Computed values

When a Zn atom (bonded to 4 O; 3.73 Å from the defect) at interstitial H (charge -1; as H on metal; nearest metals In at 1.7 Å, Ga at 2.8 Å, Ga at 3.5 Å and Zn at 3.7 Å) in reduced-density amorphous InGaZnO₄ (ρ = 4.75 g cm⁻³) is calculated with r2SCAN (remark: such values missed their lab check; a learned potential made the glass; usually not the lowest form at this charge), the zinc-67 quadrupolar coupling C_Q is 43.9 MHz and the η (EFG) is 0.56.
When the reaction SnCl4 → SnCl3* + Cl* (opening one of the surface's Si-O bonds) on amorphous SiO₂ dried to 1.4 free OH per nm², with strained Si atoms exposed (1.45 nm² surface unit cell) is calculated with HSE06-D3(BJ)//r2SCAN+rVV10 (remark: r2SCAN+rVV10 missed its lab check on barriers; an unconfirmed saddle; one patch of a glass that a learned potential made; the slab has a lower form), the Ea from the adsorbed state is 0.63 eV and the energy of the transition state with respect to the separated reactants is -0.33 eV.
When Al(CH₃)₂F* → Al(CH₃)F* + CH₃* on Mo(321) is calculated with rev-vdW-DF2 (remark: this method missed its lab check), the activation energy (Ea) relative to the adsorbed reactant state is 0.07 eV and the transition-state energy referenced to the vapor-phase reactant is -2.32 eV.
We ran PBEsol on Mn-doped antipolar orthorhombic Pbca HfO₂ with 6.25% Mn on the cation sites and 3.12% charge-compensating O vacancies on the O sites (stress-free, Hf₃₀Mn₂O₆₂ SQS supercell, one configuration) (remark: not checked against measurements) and found that its smallest pseudocubic lattice constant is 4.982 Å, its intermediate pseudocubic lattice constant is 5.068 Å and its max(apc, bpc, cpc) is 5.213 Å.
When the gas-phase reaction Te(iPr)2 + NH3 → Te(iPr)(NH2) + C3H8 is calculated with ωB97M(2)//PBE0-D3(BJ) (remark: not checked against measurements; the barrier from the reactants' complex may be much higher), the ΔH^‡ at 298 K for one step, referenced to isolated reactants is 252.9 kJ mol⁻¹.
We ran transition-state theory on PBE0-D3(BJ) on the gas-phase reaction Ge(NMe2)4 + NH3 → Ge(NH2)(NMe2)3 + HNMe2 (remark: not checked against measurements; the barrier from the reactants' complex may be much higher) and found that its log10(k_obs/s⁻¹) under pseudo-first-order conditions, 100 Pa co-reactant, 200 °C is -10.1, its log10(k_obs/s⁻¹) under pseudo-first-order conditions, 100 Pa co-reactant, 300 °C is -7.8 and its log10(k_obs/s⁻¹) under pseudo-first-order conditions, 100 Pa co-reactant, 400 °C is -6.2.
We ran HSE06 on a F–O defect pair (Fᵢ–Oᵢ) in c-elemental silicon (charge 0, spin 1/2, about Cs symmetry, nucleus: Si with 4 Si at 2.31 to 2.37 Å and 1 F at 2.49 Å, 2.33 Å from the atom with the most spin) (remark: this charge is never the stable one; the isotropic part lacks core polarization) and found that its ²⁹Si isotropic hyperfine coupling constant is -51.8 MHz and its silicon-29 dipolar hyperfine coupling constant (A∥ − A_iso)/2 is -2.06 MHz.
We ran RPBE on rescaled r2SCAN geometries on a free-standing wire, 0.8 nm across and running along [0001], of elemental ruthenium (#194) (16-atom repeat unit) and found that its largest atomic moment, m_max is 1.08 μ_B, its lowest signed atom-resolved magnetic moment (positive along the largest moment) is -1.08 μ_B and its summed site magnetic moments Σm_i per 16-atom cell is 0.00 μ_B.
We ran r2SCAN+rVV10 with HSE06 band edges on Ti in an interstitial position in 2H-tungsten(IV) selenide (remark: a lower state may be missing; less sure for a partly filled d or f shell) and found that its (2+/1+) level relative to the valence band maximum is 0.90 eV, its (2+/1+) level's depth below the conduction band minimum is 0.60 eV, its (1+/0) level relative to the valence band maximum is 1.50 eV and its (1+/0) level's depth below the conduction band minimum is 0.01 eV.
We ran ωB97M-V//ωB97X-D3(BJ) on the gas-phase ion-pair formation e⁻ + Zn(dmae) → Zn⁺ + dmae⁻ + e⁻ (dmae: 2-dimethylaminoethoxo) (remark: not checked against measurements) and found that its thermodynamic threshold energy at 0 K is 9.31 eV.
When an In atom (neighbours O at 2.10, 2.15, 2.19, 2.23, 2.25 and 2.27 Å; nearest metal Ga at 2.99 Å; 4.2 Å from the defect) at an O vacancy (charge +1; the missing O was bonded to 4 In; nearest metals In at 2.1 Å, In at 2.1 Å, In at 2.4 Å, In at 2.4 Å and Ga at 3.8 Å) in amorphous oxide of In and Ga in the atomic ratio 2:1 is calculated with r2SCAN (remark: a learned potential made the glass; it may ionize in a larger cell), the s-channel spin population in the atom's projector augmented-wave sphere is 0.003 electrons, the p-orbital spin population in the atom's PAW sphere is 0.002 electrons and the local d spin magnetization in the PAW sphere is 0.001 electrons.
We ran r2SCAN on a Si dangling bond (back-bonded to one Ge, one O and one Si) with added Br near the interface between HfO₂/SiO₂ and Si₀.₇₅Ge₀.₂₅(001) strained to the Si lattice (0.6 Å from interface 1 into the Si₀.₇₅Ge₀.₂₅, whose upper (001) face abuts SiO₂) (remark: one site in one model; the site was built around H, so may be tight; a lower structure may be missing; not checked against measurements) and found that its ΔE_rxn for passivation at EF = (EC + EV)/2 of Si₀.₇₅Ge₀.₂₅ (molecular Br₂ reservoir, negative = exothermic) is -1.98 eV and its passivation reaction energy (negative if exothermic) from HBr, releasing 1/2 H2 (Fermi level at mid-gap of Si0.75Ge0.25) is -1.44 eV.